Simulation summary

1. AgAuB2O4 (C2): PBEsol+D3(BJ) (remark: doubtful: it includes the strain energy of another functional's geometry) mixing energy relative to AgBO2 and AuBO2 in the C2/c structure -10.61 meV per atom
2. monoclinic Li3H3N2 (Pm, No. 6), S-on-N substitution (S_{N}) (4-fold site), substitution level 1/8: mBJ maximum atom-resolved spin moment 0.046 μ_B